Calculated properties

We ran one-shot HSE06 on r2SCAN+rVV10 orbitals and geometries on an isolated slab with 8 metal-atom layers built from bulk ferroelectric Pca21 Hf0.5Zr0.5O2 in the (101) orientation (polar axis c, Hf and Zr in alternate planes, 1×2 cell, with 3 × (OH⁻ added on the positive face and H⁺ added on the negative face) per 74 Å² cell) (remark: not checked against measurements; sensitive to the arrangement of H) and found that its change in ionisation energy from the bare film (from the bulk band edge, mean of both faces) is -0.73 eV.
We ran one-shot HSE06 on r2SCAN+rVV10 orbitals and geometries on an isolated slab with 4 metal-atom layers built from bulk P42/nmc HfO2 in the (110) orientation (indexed on a 3.6 × 3.6 × 5.2 Å cell, with 2 H2O taken up on each face per 26 Å² cell) (remark: not checked against measurements; the bare film was held to its symmetry; sensitive to the arrangement of H) and found that its change in ionisation energy from the bare film (from the bulk band edge, mean of both faces) is -2.52 eV.